[TASK on r2SCAN geometries] InAlP2 (P-4m2) with O on 3.12% of the P sites (6.8×10²⁰ cm⁻³), ordered alloy, periodic array of neutral dopants, at the undoped r2SCAN lattice, no spin-orbit coupling (remark: not checked against measurements; one dopant per cell can't show mixed charge states): number of free carriers per dopant in the host's bands = 0.00
[TASK on r2SCAN+rVV10 geometries] O-doped 2H-WSe2 (P63/mmc) with 2.08% of Se sites substituted (6.7×10²⁰ cm⁻³), bulk layered material, ordered neutral dopants, lattice constants fixed at pristine r2SCAN+rVV10 values, SOC neglected (remark: not checked against measurements): number of free carriers per dopant in the host's bands = 0.00
[TASK on r2SCAN geometries] AlN (space group P6_3mc) doped with 6.7×10²⁰ cm⁻³ of Te replacing 1.39% of the N atoms, periodic neutral dopants, r2SCAN lattice of the undoped material, dopant site symmetry m, SOC not included (remark: not checked against measurements; one dopant per cell can't show mixed charge states): number of free carriers per dopant in the host's bands = 0.00
[r²SCAN] Si-substituted cubic SrTiO3 (Pm-3m) ([Si] = 2.1×10²¹ cm⁻³, 12.5% of Ti sites), periodic neutral impurities, r2SCAN lattice of the undoped host, spin-orbit coupling neglected (remark: not checked against measurements): number of free carriers per dopant in the host's bands = 0.00
[HSE06 on r2SCAN geometries] 3C polytype of SiC (F-43m) with zinc substituting for 3.12% of the carbon at a dopant density of 1.5×10²¹ cm⁻³, periodic neutral impurities, r2SCAN lattice of the undoped host, spin-orbit coupling neglected (remark: not checked against measurements; one dopant per cell can't show mixed charge states): number of free carriers per dopant in the host's bands = 0.00
[r²SCAN] Al-substituted α-Ga2O3 (R-3c) ([Al] = 1.3×10²¹ cm⁻³, 3.12% of Ga sites), periodic neutral impurities, r2SCAN lattice of the undoped host, spin-orbit coupling neglected (remark: not checked against measurements): number of free carriers per dopant in the host's bands = 0.00
[LAK on r2SCAN geometries] As-doped β-Ga2O3 (C2/m, 8.33% of Ga sites substituted, 3.2×10²¹ cm⁻³), periodically repeated neutral dopants, site with 6 O neighbors and point symmetry m, r2SCAN lattice constants of the pristine host, no SOC (remark: not checked against measurements; one dopant per cell can't show mixed charge states): number of free carriers per dopant in the host's bands = 0.00